First-principles data

Y3Hg4Al2 intermetallic (space group C2/m, #12) by r2SCAN => mean distance from the Hg site to its 3 nearest neighbours 2.776 Å